Simulation summary

AlN (F-43m), +0.8% biaxial strain in the (001) plane by DFT (r2SCAN) -> E$_{strained}$ − E$_{unstrained}$ 1.215 meV per atom, avg. in-plane stress (+ = tension) 2.310 GPa